Simulation summary

WIn31P32 [P-43m, No. 215] by r2SCAN+rVV10 -> E_f -0.31 eV atom⁻¹
Zr6Pd7Al16 [Fm-3m, No. 225] by DFT-PBEsol -> E_f -0.77 eV atom⁻¹
Pt3P2S8 [P-3m1] by r2SCAN+rVV10 -> E_f -0.35 eV atom⁻¹
Co4ZnGa11 [P2/m, No. 10] by DFT-r2SCAN -> E_f -0.19 eV atom⁻¹
La12Ni6Pb [Im-3, No. 204] by DFT-r2SCAN -> E_f -0.31 eV atom⁻¹
La2AsS [R-3m, No. 166] by r2SCAN+rVV10 -> E_f -2.18 eV atom⁻¹
CaSiF6 [R-3] by r2SCAN+rVV10 -> E_f -3.81 eV atom⁻¹; vs experimental value: CaSiF6 (tetragonal): formation enthalpy = -2824 kJ/mol (298.15 K)
KSnAs [P63mc] by r2SCAN+rVV10 -> E_f -0.50 eV atom⁻¹
Na2Sn2Ge2O7 [P-3, No. 147] by DFT-r2SCAN -> E_f -1.77 eV atom⁻¹
Sr2CdWO6 [P21/c] by DFT-r2SCAN -> E_f -2.63 eV atom⁻¹
Zn35MoO36 [P3m1, No. 156] by DFT-r2SCAN -> E_f -1.60 eV atom⁻¹
MgSb2Se4 [C2/m, No. 12] by r2SCAN+rVV10 -> E_f -0.63 eV atom⁻¹